Calculated properties

At the r2SCAN+rVV10 level, the (010) surface of LaScNiS3 (space group P21/m) (7.5 Å film) shows a CBM depth below vacuum of 3.61 eV.
According to r2SCAN+D3(BJ), the (110) surface of Bi2Ge2O7 (space group C2/m) (17.0 Å film) has a CBM depth below vacuum of 3.67 eV.
According to MS0, a (11-20)-oriented surface of MgCd2Se3 (space group No. 164) (7.9 Å film) has a CBM depth below vacuum of 4.46 eV.
At the HSE06 hybrid DFT level, the (11-20) surface of BaNiF6 (space group R-3m) (11.0 Å film) shows a CBM depth below vacuum of 6.59 eV.
According to DFT (PBEsol), a (010)-oriented surface of α-Li2IrO3 (12.6 Å film) has a CBM depth below vacuum of 5.14 eV.
At the HSE12 level, a (001) film of Ba4PbAt4 (about 11 Å thick (on the ordered crystal's own axes), with I for the outermost At) shows a CBM depth below vacuum of 2.35 eV.
According to TASK, a (100)-oriented surface of MgSeO3 (space group No. 62) (11.8 Å film) has a CBM depth below vacuum of 2.39 eV.
At the HISS level, a slab cut parallel to the (11-20) plane of KZnP (about 10 Å thick (on the ordered crystal's own axes), with Rb for the outermost K) shows a CBM depth below vacuum of 1.93 eV.